First-principles data

formula & system & theory & remark & result \\
\hline
amorphous In-Ga-Zn-O (In:Ga:Zn = 1:3:6) & Zn atom (bonded to 4 O; 3.39 Å from the defect) at an O vacancy holding one H (charge +1; as H on metal; the missing O was bonded to 1 In, 1 Ga and 2 Zn; nearest metals Zn at 1.9 Å, Zn at 2.0 Å, Ga at 2.4 Å, In at 2.4 Å and Zn at 2.9 Å) & HSE06 on r²SCAN geometries & such values missed their lab check; a learned potential made the glass; the sign means little, as η is near 1 & quadrupole coupling C_Q of ⁶⁷Zn -12.3 MHz \\
amorphous In-Zn oxide (In:Zn = 1:1) & Zn atom (with a share of the trapped electrons; neighbours O at 1.92, 2.00 and 2.16 Å; nearest metal In at 2.63 Å; 1.57 Å from the defect) at an O vacancy with one H 4.1 Å away (charge -1; as H on metal; the missing O was bonded to 2 In and 2 Zn; the metals nearest to the vacant site are Zn at 1.6 Å, In at 1.8 Å, In at 2.5 Å, In at 3.1 Å and Zn at 3.3 Å) & LAK on r²SCAN geometries & such values missed their lab check; a learned potential made the glass; metals trap two of the electrons, and in HSE06 such forms are almost never as stable as charge +1; the sign means little, as η is near 1 & quadrupole coupling C_Q of ⁶⁷Zn 21.5 MHz; field-gradient asymmetry η 0.80 \\
amorphous Ga-Zn oxide (Ga:Zn = 2:1) & Zn atom (bonded to 4 O; 3.73 Å from the defect) at interstitial H (charge -1; as H on metal; nearest metals Zn at 1.7 Å, Ga at 1.7 Å, Ga at 2.8 Å, Ga at 3.0 Å and Ga at 3.4 Å) & r2SCAN & such values missed their lab check; a learned potential made the glass; usually not the lowest form at this charge & quadrupole coupling C_Q of ⁶⁷Zn 15.3 MHz; field-gradient asymmetry η 0.32 \\
amorphous ternary oxide containing indium and zinc in a mole ratio of 1 to 3 & Zn atom (bonded to 4 O; 3.69 Å from the defect) at an O vacancy holding one H (charge +1; as H on metal; the missing O was bonded to 4 Zn; nearest metals Zn at 1.9 Å, Zn at 2.0 Å, Zn at 2.0 Å, Zn at 3.0 Å and Zn at 3.5 Å) & r2SCAN & such values missed their lab check; a learned potential made the glass; the sign means little, as η is near 1 & quadrupole coupling C_Q of ⁶⁷Zn 27.1 MHz; field-gradient asymmetry η 0.94 \\
amorphous In-Ga-Zn oxide (In:Ga:Zn = 1:1:2) & Zn atom (bonded to 4 O; 2.81 Å from the defect) at interstitial H (charge -1; as a hydroxyl; nearest metals Zn at 2.4 Å, Zn at 2.4 Å, Zn at 2.5 Å, Zn at 2.8 Å and In at 2.9 Å) & r2SCAN & such values missed their lab check; a learned potential made the glass; it may ionize in a larger cell; metals trap two of the electrons, and in HSE06 such forms are almost never as stable as charge +1; includes a lasting rearrangement of the glass; the sign means little, as η is near 1 & quadrupole coupling C_Q of ⁶⁷Zn -11.4 MHz; field-gradient asymmetry η 0.95 \\
amorphous ternary oxide containing indium and zinc in a mole ratio of 2 to 1 & Zn atom (bonded to 5 O at 2.00 to 2.11 Å), pristine, quenched model 6 & r2SCAN & such values missed their lab check; a learned potential made the glass & quadrupole coupling C_Q of ⁶⁷Zn 11.8 MHz; field-gradient asymmetry η 0.41 \\
amorphous In-Ga-Zn oxide (In:Ga:Zn = 4:1:1) & Zn atom (with a share of the trapped electrons; neighbours O at 1.98, 2.04 and 2.05 Å; nearest metal Ga at 2.44 Å; 3.76 Å from the defect) at interstitial H (charge -1; as a hydroxyl; nearest metals Zn at 2.4 Å, In at 2.7 Å, In at 3.1 Å, Ga at 3.1 Å and Ga at 3.2 Å) & LAK on r²SCAN geometries & such values missed their lab check; a learned potential made the glass; it may ionize in a larger cell; metals trap two of the electrons, and in HSE06 such forms are almost never as stable as charge +1; includes a lasting rearrangement of the glass & quadrupole coupling C_Q of ⁶⁷Zn 16.5 MHz; field-gradient asymmetry η 0.37 \\
amorphous ternary oxide containing indium and zinc in a mole ratio of 1 to 2 & Zn atom (bonded to 4 O; 2.95 Å from the defect) at an O vacancy with one H 2.9 Å away (charge -1; as H on metal; the missing O was bonded to 4 Zn; the metals nearest to the vacant site are Zn at 1.5 Å, Zn at 1.6 Å, Zn at 1.8 Å, Zn at 2.3 Å and Zn at 3.2 Å) & HSE06 on r²SCAN geometries & such values missed their lab check; a learned potential made the glass; it may ionize in a larger cell; metals trap two of the electrons, and in HSE06 such forms are almost never as stable as charge +1 & quadrupole coupling C_Q of ⁶⁷Zn 14.2 MHz \\
amorphous Ga-Zn oxide (Ga:Zn = 1:5) & Zn atom (bonded to 4 O; 2.59 Å from the defect) at interstitial H (charge -1; as a hydroxyl; nearest metals Zn at 2.4 Å, Zn at 2.5 Å, Zn at 2.6 Å, Zn at 2.6 Å and Zn at 2.8 Å) & LAK on r²SCAN geometries & such values missed their lab check; a learned potential made the glass; it may ionize in a larger cell; metals trap two of the electrons, and in HSE06 such forms are almost never as stable as charge +1; includes a lasting rearrangement of the glass & quadrupole coupling C_Q of ⁶⁷Zn 26.6 MHz \\
amorphous ternary oxide containing indium and zinc in a mole ratio of 5 to 1 & Zn atom (bonded to 4 O; 2.37 Å from the defect) at interstitial H (charge -1; as a hydroxyl; nearest metals Zn at 2.4 Å, In at 2.6 Å, In at 2.9 Å, In at 3.0 Å and In at 3.0 Å) & r2SCAN & such values missed their lab check; a learned potential made the glass; the structure isn't a minimum in HSE06; it may ionize in a larger cell; metals trap two of the electrons, and in HSE06 such forms are almost never as stable as charge +1; includes a lasting rearrangement of the glass & quadrupole coupling C_Q of ⁶⁷Zn 15.7 MHz; field-gradient asymmetry η 0.30 \\
amorphous In-Ga-Zn-O (In:Ga:Zn = 2:1:3) & Zn atom (bonded to 4 O; 2.48 Å from the defect) at interstitial H (charge -1; as a hydroxyl; nearest metals Zn at 2.5 Å, Zn at 2.6 Å, In at 2.8 Å, Ga at 3.0 Å and In at 3.2 Å) & HSE06 on r²SCAN geometries & such values missed their lab check; a learned potential made the glass; it may ionize in a larger cell; metals trap two of the electrons, and in HSE06 such forms are almost never as stable as charge +1; includes a lasting rearrangement of the glass & quadrupole coupling C_Q of ⁶⁷Zn 24.0 MHz \\
amorphous In-Ga-Zn-O (In:Ga:Zn = 1:2:1) & Zn atom (bonded to 5 O at 1.97 to 2.19 Å), pristine, quenched model 5 & HSE06 on r²SCAN geometries & such values missed their lab check; a learned potential made the glass & quadrupole coupling C_Q of ⁶⁷Zn 14.2 MHz \\
amorphous ternary oxide containing gallium and zinc in a mole ratio of 1 to 2 & Zn atom (bonded to 4 O; 2.51 Å from the defect) at an O vacancy (charge +2; the missing O was bonded to 1 Ga and 3 Zn; nearest metals Ga at 2.1 Å, Zn at 2.3 Å, Zn at 2.4 Å, Zn at 2.5 Å and Zn at 3.2 Å) & r2SCAN & such values missed their lab check; a learned potential made the glass & quadrupole coupling C_Q of ⁶⁷Zn 24.7 MHz; field-gradient asymmetry η 0.41 \\
low-density amorphous InGaZnO$_{4}$ (5.24 g/cm³) & Zn atom (neighbours O at 1.88, 1.89 and 1.93 Å; nearest metal Ga at 3.07 Å; 2.64 Å from the defect) at an O vacancy (charge +2; the missing O was bonded to 1 In, 1 Ga and 1 Zn; nearest metals Ga at 2.4 Å, In at 2.5 Å, Zn at 2.6 Å, Ga at 2.8 Å and Zn at 3.3 Å) & HSE06 on r²SCAN geometries & such values missed their lab check; a learned potential made the glass & quadrupole coupling C_Q of ⁶⁷Zn 56.0 MHz; field-gradient asymmetry η 0.15 \\
amorphous ternary oxide containing gallium and zinc in a mole ratio of 1 to 1 & Zn atom (bonded to 4 O at 1.95 to 2.01 Å), pristine, quenched model 5 & r2SCAN & such values missed their lab check; a learned potential made the glass & quadrupole coupling C_Q of ⁶⁷Zn 32.4 MHz; field-gradient asymmetry η 0.44 \\
amorphous In-Ga-Zn oxide (In:Ga:Zn = 1:1:4) & Zn atom (neighbours O at 1.88, 2.01 and 2.02 Å; H at 1.63 Å; nearest metal Zn at 2.72 Å; 1.63 Å from the defect) at an O vacancy with one H 3.4 Å away (charge -1; as H on metal; the missing O was bonded to 1 Ga and 2 Zn; the metals nearest to the vacant site are Zn at 1.6 Å, Zn at 1.7 Å, Zn at 2.1 Å, Zn at 2.2 Å and Zn at 3.3 Å) & HSE06 on r²SCAN geometries & such values missed their lab check; a learned potential made the glass; it may ionize in a larger cell; metals trap two of the electrons, and in HSE06 such forms are almost never as stable as charge +1; includes a lasting rearrangement of the glass & quadrupole coupling C_Q of ⁶⁷Zn 18.5 MHz; field-gradient asymmetry η 0.80 \\